Q: What does TASK give for a near-interface O vacancy with added NH, for a-SiO₂ on a-InGaZnO₄ (0.3 Å into the a-SiO₂ from interface 1) (remark: one site in one model; one charge is only metastable; the passivant doesn't stay bonded at the defect; includes a wider rearrangement of the stack; an unsure charge correction; the same calculation in HSE06 missed its lab check)?
A: The +5/+4 trap level above the valence band edge of amorphous InGaZnO₄ is -0.72 eV and the +4/+3 trap level above the valence band edge of amorphous InGaZnO₄ is -0.07 eV.

Task: estimate the TASK result for Al on Ga's site near the interface of amorphous Al2O3 on amorphous InGaZnO4 (0.3 Å into the amorphous InGaZnO4 from interface 2, at a site bonded to 5 O) (remark: one site in one model; a metastable level in HSE06; the glass itself may hold the carrier; involves a charge at which the stack's own anions bond to each other; not converged with the cell's size; the same calculation in HSE06 missed its lab check).
Answer: +2/+1 trap level above the valence band edge of amorphous InGaZnO₄ 0.06 eV

Q: What does DFT-r2SCAN give for C substituting for O near the a-HfO₂/a-InGaZnO₄ interface (1.0 Å into the a-InGaZnO₄ from interface 2) (remark: one site in one model; one charge is only metastable; includes a wider rearrangement of the stack; the same calculation in HSE06 missed its lab check)?
A: The +6/+5 trap level above the valence band edge of amorphous InGaZnO₄ is 2.54 eV and the +4/+3 trap level above the valence band edge of amorphous InGaZnO₄ is 3.22 eV.